First-principles data

AgCaYF6 (P3) / PET-MAD-S 1.6 (machine-learned potential) / volume per atom 12.6 Å3/atom
intermetallic NbRuNiAl (I-4m2), under an applied pressure of 8 GPa / HSE03+SOC / volume per atom 13.4 Å3/atom
MgZn3Te4 (R3m) / r2SCAN+D3(BJ) / volume per atom 29.3 Å3/atom
CuBSSe (I2_12_12_1) / r2SCAN+D4 / volume per atom 15.2 Å3/atom
intermetallic Mg2Sc2Ni (I4/mmm), +2% (001) biaxial strain / OFR2 / volume per atom 20.1 Å3/atom
BAl3SbAs3 (P3m1) / HISS+SOC / volume per atom 21.8 Å3/atom
lanthanum aluminum bromide LaAlBr6 (Fm-3m) / DFT-HSE06 / volume per atom 39.6 Å3/atom
tantalum nickel phosphide TaNiP (P6_3/mmc) / PET-OMat-S (machine-learned potential) / volume per atom 13.5 Å3/atom
silver indium aluminum fluoride AgIn2AlF6 (Fm-3m) / DFT-PBEsol / volume per atom 15.1 Å3/atom
FeB-type TiSi (Pnma) / DFT-HSE06 / volume per atom 14.6 Å3/atom
barium hafnium oxide Ba3Hf2O7 (I4/mmm), +1.5% (100) biaxial strain / DFT-PBEsol / volume per atom 15.9 Å3/atom
SrNiTeO6 (P312) / DFT (LDA) / volume per atom 12.7 Å3/atom
Lu10PN (P2/m) / PET-OMAD-S (machine-learned potential) / volume per atom 24.5 Å3/atom
BaPbGe2O6 (Fm-3m) / DFT-PBEsol / volume per atom 11.6 Å3/atom
barium magnesium hydride BaMg2H6 (P4/mmm) / AM05+SOC / volume per atom 13.7 Å3/atom
Mg3ZnSe2Te2 (R3m) / PBEsol0 / volume per atom 28.1 Å3/atom